Calculations on an isolated pair of neutral Ga and Br atoms (lowest electronic state found, relative to the separate atoms) with scalar-relativistic PBE0 (remark: not checked against measurements) yield an energy relative to the separated atoms at R = 0.25 Å of 10981.4 eV, an energy relative to the separated atoms at R = 0.3 Å of 7158.8 eV, an energy relative to the separated atoms at R = 0.35 Å of 4745.1 eV, an energy relative to the separated atoms at R = 0.4 Å of 3299.4 eV, an energy relative to the separated atoms at R = 0.45 Å of 2369.2 eV and an energy relative to the separated atoms at R = 0.5 Å of 1723.0 eV.
Calculations on an isolated pair of neutral Ne and Pt atoms (lowest electronic state found, relative to the separate atoms) with scalar-relativistic LDA (remark: not checked against measurements) yield an energy relative to the separated atoms at R = 0.6 Å of 632.1 eV, an energy relative to the separated atoms at R = 0.7 Å of 364.4 eV and an energy relative to the separated atoms at R = 0.8 Å of 219.5 eV.
Calculations on an isolated neutral H–Pd atom pair (ΔE = E_pair − ΣE_atom, lowest electronic state identified) with scalar-relativistic ωB97M-V (remark: not checked against measurements) yield an energy relative to the separated atoms at R = 0.25 Å of 603.2 eV, an energy relative to the separated atoms at R = 0.3 Å of 413.2 eV, an energy relative to the separated atoms at R = 0.35 Å of 289.3 eV, an energy relative to the separated atoms at R = 0.4 Å of 204.7 eV, an energy relative to the separated atoms at R = 0.45 Å of 146.2 eV and an energy relative to the separated atoms at R = 0.5 Å of 105.3 eV.
With scalar-relativistic Hartree-Fock, we obtain for an isolated neutral Nb–Te atom pair (ΔE = E_pair − ΣE_atom, lowest electronic state identified) (remark: not checked against measurements) an energy relative to the separated atoms at R = 0.8 Å of 622.1 eV, an energy relative to the separated atoms at R = 0.9 Å of 393.0 eV, an energy relative to the separated atoms at R = 1 Å of 259.8 eV, an energy relative to the separated atoms at R = 1.1 Å of 176.4 eV, an energy relative to the separated atoms at R = 1.2 Å of 121.3 eV and an energy relative to the separated atoms at R = 1.3 Å of 83.26 eV.
With scalar-relativistic r2SCAN, we obtain for an isolated neutral Tc–In atom pair (ΔE = E_pair − ΣE_atom, lowest electronic state identified) (remark: not checked against measurements; r2SCAN's free Tc atom has a configuration that isn't the lowest in CCSD(T)) an energy relative to the separated atoms at R = 1.8 Å of 6.862 eV, an energy relative to the separated atoms at R = 2 Å of 1.397 eV, an energy relative to the separated atoms at R = 2.2 Å of -0.857 eV and an energy relative to the separated atoms at R = 2.4 Å of -1.606 eV.
Calculations on an isolated neutral Tc–Pb atom pair (ΔE = E_pair − ΣE_atom, lowest electronic state identified) with scalar-relativistic LDA (remark: not checked against measurements) yield an energy relative to the separated atoms at R = 0.9 Å of 460.0 eV and an energy relative to the separated atoms at R = 1 Å of 289.8 eV.
Calculations on an isolated pair of neutral Cl and Ge atoms (lowest electronic state found, relative to the separate atoms) with scalar-relativistic LDA (remark: not checked against measurements) yield an energy relative to the separated atoms at R = 0.5 Å of 1061.1 eV, an energy relative to the separated atoms at R = 0.6 Å of 577.2 eV, an energy relative to the separated atoms at R = 0.7 Å of 330.1 eV, an energy relative to the separated atoms at R = 0.8 Å of 202.2 eV, an energy relative to the separated atoms at R = 0.9 Å of 129.8 eV and an energy relative to the separated atoms at R = 1 Å of 84.79 eV.
Calculations on an isolated neutral Ga–Cs atom pair (ΔE = E_pair − ΣE_atom, lowest electronic state identified) with scalar-relativistic LDA (remark: not checked against measurements) yield an energy relative to the separated atoms at R = 0.7 Å of 801.8 eV, an energy relative to the separated atoms at R = 0.8 Å of 484.4 eV, an energy relative to the separated atoms at R = 0.9 Å of 296.5 eV, an energy relative to the separated atoms at R = 1 Å of 187.5 eV, an energy relative to the separated atoms at R = 1.1 Å of 122.9 eV and an energy relative to the separated atoms at R = 1.2 Å of 82.87 eV.